When N incorporated on the O sublattice paired with N incorporated on the O sublattice (NO–NO) in baddeleyite-type hafnium oxide (charge +3, spin 1/2, on the O site with 3 Hf at a mean 2.08 Å and the O site with 3 Hf at a mean 2.08 Å, about C1 symmetry, nucleus: N with 1 N at 1.18 Å and 3 Hf at 2.33 to 2.84 Å, part of the defect and with the most spin, mean of 2 alike) is calculated with DD-PBE0 on HSE06 geometries, the ¹⁴N isotropic hyperfine coupling constant is 5.70 MHz, the dipolar hyperfine coupling T of ¹⁴N (A∥ = A_iso + 2T) is 21.7 MHz, the e²Qq/h (¹⁴N) is 4.09 MHz and the Voronoi atomic spin population ρ is 0.395 electrons.

When W incorporated on the Hf sublattice paired with H at an interstitial site (W(Hf)–H(i)) in HZO in Pc (an ordered alloy, in its lowest form at each charge) is calculated with HSE06 (remark: the supercell may bias an open shell's anisotropy; not checked against measurements), the lowest eigenvalue of the elastic dipole tensor in charge state 0 (positive for lattice expansion) is -4.9 eV, the intermediate eigenvalue of the elastic dipole tensor in charge state 0 (positive for lattice expansion) is -2.7 eV and the largest eigenvalue of the defect force-dipole tensor at charge 0 (positive when the defect expands the lattice) is -0.6 eV.

When the reaction H2* → 2 H* on Ru(0001) precovered with 1.9 dmpd per nm² (1.59 nm² cell, dmpd: 2,4-dimethylpentadienyl) is calculated with rev-vdW-DF2 (remark: this method missed its lab check on clean surfaces' barriers; the clean surface's cell may differ in width), the ΔE_a,app (covered − clean), with gas-phase reference states is 0.27 eV.

We ran ωB97M-V//r2SCAN+rVV10 on the reaction SiHCl3(g) → SiHCl2* + Cl* (dissociative adsorption) at the two atoms of one dimer (bare Ge and bare Ge) on hydrogen-passivated (2×1) reconstruction of the silicon (001) surface, outside the reaction site (2.36 nm² cell) (remark: r2SCAN+rVV10 missed its lab check on barriers) and found that its E_a from the adsorbed state is 0.46 eV, its transition-state energy relative to the separated reactants is -0.06 eV, its reverse barrier height E_b,rev is 1.79 eV and its overall kinetic barrier (largest cumulative energy climb between any state and a later one) is 0.46 eV.

We ran r2SCAN+rVV10 on the reaction Si-O + H2 → Si-H + H-O of one molecule with one Si-O bond in organosilicate glass (SiCOH) with CH3/Si = 2/3 (Si27C18O45H54 model) (at one 1.63 Å bond picked for a low product, with the attacked Si bonded to 3 O and 1 C, and the leaving O to 2 Si at an angle of 140° to the bond, at the transition state) (remark: the glass is a bond-switching model) and found that its q_Bader(attacked Si) is 3.07 e, its atoms-in-molecules (AIM) net charge of the leaving oxygen is -1.55 e, its AIM charge on the attacking hydrogen atom from the reactant molecule is -0.60 e and its QTAIM charge of the transferred H atom is 0.56 e.

We ran optB88-vdW//rev-vdW-DF2 on MoF5 adsorbed on tetragonal MoSi2(110) with mixed Mo/Si termination (remark: the same calculation in rev-vdW-DF2 missed its lab check on binding energies) and found that its harmonic Gibbs free energy of adsorption at 10 Pa and 200 °C is -2.09 eV, its harmonic Gibbs free energy of adsorption at 10 Pa and 300 °C is -1.79 eV and its harmonic Gibbs free energy of adsorption at 10 Pa and 400 °C is -1.50 eV.

We ran r2SCAN ΔSCF on r2SCAN+rVV10 geometries on a surface Ru atom (bonded to 6 Al and 4 Ru, and to I of the adsorbate; level with the adsorbate-free surface's top heavy atom; one of 4 alike) beside intact adsorbed TiI4 on bare RuAl(110) surface (coverage 1.00 per nm²) (remark: its lab check passed, but had no case like this; partly dissociated, with a bond stretched by over 18%; its calibration, in a metal, may not carry over; at best metastable, as a reacted form is lower) and found that its Ru 3d5/2 core-level binding energy (CLBE, Fermi-level reference, aligned to one measured peak) is 278.69 eV.

When a free-standing 0.81 nm diameter [111] nanowire of RhAl in Pm-3m (20 atoms per repeat, as Al10Rh10) is calculated with r²SCAN (remark: not checked against measurements), the energy per atom relative to the bulk crystal at 0 K is 0.983 eV/atom and the surface excess energy based on nominal area at 0 K is 2.41 J/m².